DFT results

When TiCs2Se3 [Cmcm] is calculated with r2SCAN+rVV10, the effective electron mass in the c direction is 0.34 m0, the electron effective mass me* along the a direction is 19 m0 and the electron m* (∥ b) is 24 m0.

When InCuPdRh [F-43m] is calculated with r2SCAN meta-GGA, the average Bader charge of Rh is -0.49 e, the average Bader charge of Pd is -0.44 e, the average Bader charge of Cu is 0.18 e and the average Bader charge of In is 0.74 e.

When BaTl2O4 [Fd-3m] is calculated with r2SCAN meta-GGA, the DOS effective mass md* of the conduction band is 0.36 m0, the 300 K effective density of conduction-band states NC is 5.5e+18 cm^-3, the gap to the next-higher conduction band is 2.98 eV, the mh* is 3.4 m0, the hole DOS effective mass is 11 m0 and the valence band effective density of states Nv at 300 K is 9.1e+20 cm^-3.

We ran r2SCAN+rVV10 on Ca4GeBr4 [C2/m] and found that its energy above the convex hull is 0.0 meV/atom, its atomisation energy per atom is 3.88 eV per atom and its density ρ is 3.39 g cm⁻³.

When TaTi3Hf2N6 [C2/m] is calculated with r2SCAN meta-GGA, the average Bader charge of Hf is 2.10 e, the average Bader charge of Ti is 1.78 e, the average Bader charge of Ta is 1.95 e and the average Bader charge of N is -1.92 e.

We ran r2SCAN+rVV10 on C8H20O4P2Se5 [P-1] and found that its formation energy per atom is -0.38 eV per atom.

When SnPu3Rb3Se8 [R-3m] is calculated with r2SCAN+rVV10, the average QTAIM atomic volume of Rb is 29.1 Å^3, the average QTAIM atomic volume of Pu is 21.6 Å^3, the average QTAIM atomic volume of Sn is 18.8 Å^3 and the average QTAIM atomic volume of Se is 37.8 Å^3.

We ran r2SCAN meta-GGA on CaSrB2O5 [Pbca] and found that its energy above the convex hull is 0.0 meV/atom, its atomisation energy per atom is 6.44 eV per atom and its density ρ is 3.37 g cm⁻³.

When HoDyTl2Se4 [P2/m] is calculated with r2SCAN+rVV10, the electron m* (∥ b) is 0.60 m0, the electron effective mass at 3° from the a axis is 0.65 m0 and the effective electron mass at 3° to the ab-plane normal is 1.8 m0.

When Zn3Au3Zr2 [R3m] is calculated with r2SCAN meta-GGA, the formation energy per atom is -0.44 eV per atom.

We ran r2SCAN meta-GGA on ordered Ta2.5Nb0.5Mo2 [P4/mmm] and found that its unscreened plasma energy of the conduction electrons is 6.94 eV, its lowest principal unscreened plasma frequency is 5.91 eV, its lowest plasmon frequency is 14.70 eV, its plasmonic figure of merit −ε′/ε″ at 633 nm is 0.18, its total solar absorptance of an opaque surface is 34 % and its visible transmittance T_vis at a film thickness of 10 nm is 25 %.

When TiMnAu6 [C2/m] is calculated with r2SCAN meta-GGA (remark: metallic, and in good metals electrons carry most of the heat), the K/G is 3.99, the longitudinal sound velocity vL is 3.59 km s⁻¹, the transverse sound velocity is 1.55 km s⁻¹, the average elastic wave velocity vm is 1.76 km s⁻¹, the Debye temperature θD is 204 K and the minimum lattice thermal conductivity κ_min is 0.56 W/m-K.

We ran r2SCAN meta-GGA on Fe4Ni3 [I4/mmm] and found that its total magnetic moment per atom is 1.97 μB/atom.

We ran r2SCAN meta-GGA on La3Ir2Ga4 [C2/m] and found that its La 5d partial density of states at the Fermi level per eV per La atom is 0.90, its La 4f partial density of states at the Fermi level per eV per La atom is 0.088, its Ir 5d partial density of states at the Fermi level per eV per Ir atom is 0.43, its Ga 4s partial density of states at the Fermi level per eV per Ga atom is 0.057 and its Ga 4p partial density of states at the Fermi level per eV per Ga atom is 0.41.

When PdNi3Ti2HfAs4 [Pm] is calculated with r2SCAN meta-GGA, the N(EF) with SOC is 0.17 per eV per atom.

We ran r2SCAN meta-GGA on LaAgAl4Ge2 [R-3m] (remark: metallic, and in good metals electrons carry most of the heat) and found that its K/G is 1.72, its longitudinal sound velocity vL is 5.42 km s⁻¹, its transverse sound velocity is 3.10 km s⁻¹, its average elastic wave velocity vm is 3.45 km s⁻¹, its Debye temperature θD is 372 K and its minimum lattice thermal conductivity κ_min is 0.85 W/m-K.

We ran r2SCAN meta-GGA on Ni2LaAsN [Cmcm] (remark: metallic, and in good metals electrons carry most of the heat) and found that its electronic part of the thermal conductivity at 300 K derived from the electrical resistivity via the W–F law is 19 W/m-K, its K/G is 1.89, its longitudinal sound velocity vL is 5.67 km s⁻¹, its transverse sound velocity is 3.16 km s⁻¹, its average elastic wave velocity vm is 3.52 km s⁻¹, its Debye temperature θD is 429 K and its minimum lattice thermal conductivity κ_min is 1.1 W/m-K.

We ran r2SCAN meta-GGA on Pd5Sr2As4 [Fmmm] and found that its absorption cross section per particle volume (C_abs/V) for a small sphere immersed in water, 400 to 700 nm is 22 μm²/μm³ and its absorption cross section per particle volume (C_abs/V) for a small sphere immersed in water, 700 to 1350 nm is 7.5 μm²/μm³.

We ran r2SCAN meta-GGA on In2Ni4Ca3 [C2/m] and found that its formation energy per atom is -0.24 eV per atom.

We ran r2SCAN meta-GGA on CdNaKO2 [C2/m] and found that its electron m* (∥ b) is 0.33 m0, its electron eff. mass (2° off the (100) normal) is 0.40 m0 and its electron effective mass at 2° from the c axis is 0.53 m0.

We ran r2SCAN meta-GGA on CrLa3S6 [Pnnm] and found that its number of 5d electrons per lanthanum atom in filled states is 1.8, its number of 4f electrons per lanthanum atom in filled states is 0.2, its centroid of the occupied La 4f PDOS (E_VBM = 0) is -1.87 eV, its number of 3d electrons per chromium atom in filled states is 4.6, its centroid of the occupied Cr 3d PDOS (E_VBM = 0) is -2.14 eV and its number of 3p electrons per sulfur atom in filled states is 4.7.

We ran r2SCAN meta-GGA on RuTaAs [P-6m2] and found that its absorption cross section per particle volume (C_abs/V) for a small sphere immersed in water, 400 to 700 nm is 7.2 μm²/μm³ and its absorption cross section per particle volume (C_abs/V) for a small sphere immersed in water, 700 to 1350 nm is 2.8 μm²/μm³.

We ran r2SCAN meta-GGA on CaGe [Cmcm] and found that its B0 is 51 GPa.

When Al4Au3Y2Si [P-4m2] is calculated with r2SCAN meta-GGA, the interband imaginary permittivity ε″ at 0.5 eV is 65, the interband imaginary permittivity ε″ at 0.75 eV is 43, the interband imaginary permittivity ε″ at 1 eV is 29, the interband imaginary permittivity ε″ at 1.25 eV is 22, the interband imaginary permittivity ε″ at 1.5 eV is 17 and the interband imaginary permittivity ε″ at 2 eV is 18.

We ran r2SCAN meta-GGA on Mg9La2Sr [R-3m] and found that its N(EF) is 0.79 per eV per atom.

We ran r2SCAN meta-GGA on BiAg2Mg [P4/mmm] and found that its unscreened plasma energy of the conduction electrons is 5.35 eV, its lowest principal unscreened plasma frequency is 3.93 eV, its lowest plasmon frequency is 10.54 eV, its plasmonic figure of merit −ε′/ε″ at 633 nm is 0.17, its total solar absorptance of an opaque surface is 35 % and its visible transmittance T_vis at a film thickness of 10 nm is 12 %.

When NbCuIn2 [P4/mmm] is calculated with r2SCAN meta-GGA, the principal EFG component Vzz at the Nb site is 1.00 ×10²¹ V/m², the Nb quadrupolar asymmetry parameter ηQ is 0.00, the absolute value of eQV_zz/h at the niobium nucleus is 7.73 MHz, the position of the highest-frequency peak in the niobium NQR spectrum is 1.29 MHz, the principal EFG component Vzz at the Cu site is 3.65 ×10²¹ V/m² and the Cu quadrupolar asymmetry parameter ηQ is 0.00.

We ran r2SCAN+rVV10 on TmLiCs2Br6 [Fm-3m] (remark: 4f levels left out) and found that its energy above the convex hull is 0.0 meV/atom and its density ρ is 4.73 g cm⁻³.

We ran r2SCAN meta-GGA on InNb2C [R-3m] and found that its unscreened plasma energy of the conduction electrons is 4.49 eV, its lowest principal unscreened plasma frequency is 4.43 eV, its lowest plasmon frequency is 17.17 eV, its total solar absorptance of an opaque surface is 45 %, its visible transmittance T_vis at a film thickness of 10 nm is 26 % and its width of the hyperbolic region is 0.00 eV.

When NpPaCd2O8 [Cmmm] is calculated with r2SCAN shifted to the HSE06 gap, the theoretical optical absorption onset relative to Eg is 0.70 eV, the threshold energy for direct absorption of 10 per micrometer is 3.80 eV, the direct absorption coefficient at 589 nm is 0.00 per μm and the limiting efficiency of a 0.5-micrometre-thick solar cell based on the direct absorption spectrum is 4.3 %.

We ran r2SCAN meta-GGA on Al2Gd6SiS14 [P3] and found that its TCW is -8.3 K.

When Fe2TlS3 [P2_1/m] is calculated with r2SCAN meta-GGA, the size of the spin moment per iron atom with spin-orbit interaction included is 3.06 Bohr magnetons.